Simulation summary

formula & symmetry & system & functional & result \\
\hline
Ni7PtGe8 & P-1, #2 & (10-1) face, no spin & r2SCAN & work function Φ 4.63 eV \\
MnMoTeO6 & P21212, #18 & - & derived from Berry phases for the Born charges (r²SCAN+U+rVV10) & maximum principal value of the molybdenum Born effective charge tensor 6.22 e \\
Ag2MgSiTe4 & I-42m, #121 & - & r²SCAN+rVV10 & cell volume per atom 30.8 Å^3/atom \\
Ni34Re3O40 & I4/mmm, #139 & - & r²SCAN+U & formation energy per atom -1.22 eV/atom \\